First-principles data

Task: estimate the ωB97M-V//ωB97X-D3(BJ) result for the gas-phase protolysis Al(N(CH3)2)3 + HCl → Al(N(CH3)2)2Cl + HN(CH3)2.
Answer: molar reaction enthalpy Δ_rH at T = 298 K -80.7 kJ mol⁻¹, Gibbs free energy of reaction at 100 °C and 1 bar -95.8 kJ mol⁻¹, Gibbs free energy of reaction at 200 °C and 1 bar -99.8 kJ mol⁻¹, Gibbs free energy of reaction at 300 °C and 1 bar -103.8 kJ mol⁻¹ and Gibbs free energy of reaction at 400 °C and 1 bar -107.6 kJ mol⁻¹

Q: What does PW6B95-D3(BJ)//ωB97X-D3(BJ) give for the gas-phase abstraction Ni(tmeda)Cl2 + H → Ni(tmeda)Cl + HCl (tmeda: tetramethylethylenediamine) (remark: the same calculation in ωB97M-V missed its lab check on transition metals' reaction enthalpies)?
A: The molar reaction enthalpy Δ_rH at T = 298 K is -82.7 kJ mol⁻¹.